Computed values

HSE06 hybrid DFT predicts that hydrogen in an interstitial position adjacent to substitutional boron in diamond (carbon) (in its lowest form at each charge) (remark: the pair may not be bound; a charge isn't stable at this strain) has a formation energy shift for q = -2 at E<sub>F</sub> = E<sub>V</sub> under +2% in-plane biaxial strain on (001), energetically preferred orientation of -1313 meV. HSE06 hybrid DFT gives substitutional sulfur on the oxygen site in B1 magnesium monoxide (in its lowest form at each charge) (remark: the supercell may bias an open shell's anisotropy; a charge isn't stable at this strain; not checked against measurements) a formation energy shift for q = +1 at E<sub>F</sub> = E<sub>V</sub> under +2% in-plane biaxial strain on (001), energetically preferred orientation of -389 meV. HSE06 hybrid DFT predicts that an oxygen vacancy in bixbyite diindium trioxide (in its lowest form at each charge) (remark: the supercell may bias an open shell's anisotropy; a charge isn't stable at this strain; not checked against measurements) has a formation energy shift for q = +1 at E<sub>F</sub> = E<sub>V</sub> under +2% in-plane biaxial strain on (001), energetically preferred orientation of -93 meV. HSE06 hybrid DFT gives hydrogen in an interstitial position adjacent to an arsenic vacancy in B3 aluminium arsenide (in its lowest form at each charge) (remark: it may have changed its form; not checked against measurements) a formation energy shift for q = -1 at E<sub>F</sub> = E<sub>V</sub> under +2% in-plane biaxial strain on (001), energetically preferred orientation of -60 meV. HSE06 hybrid DFT gives a lattice vacancy in diamond cubic elemental silicon (space group Fd-3m) (in its lowest form at each charge) (remark: a charge isn't stable at this strain) a formation energy shift for q = +2 at E<sub>F</sub> = E<sub>V</sub> under +2% in-plane biaxial strain on (001), energetically preferred orientation of 307 meV and a change in defect formation energy at -1% strain under uniaxial stress along [110] for charge state +2, most favorable orientation, Fermi level at the VBM of 118 meV. HSE06 hybrid DFT predicts that substitutional boron on the carbon site adjacent to substitutional boron on the carbon site in 3C-carborundum (space group F-43m) (in its lowest form at each charge) (remark: a charge isn't stable at this strain; not checked against measurements) has a formation energy shift for q = +1 at E<sub>F</sub> = E<sub>V</sub> under +2% in-plane biaxial strain on (001), energetically preferred orientation of -363 meV and a change in defect formation energy at -1% strain under uniaxial stress along [110] for charge state +1, most favorable orientation, Fermi level at the VBM of -30 meV.